When AgCuO2 in C2/m is calculated with rSCAN (remark: doubtful: it includes the strain energy of another functional's geometry), the total energy with respect to the Pmmm structure is 1.37 meV atom⁻¹.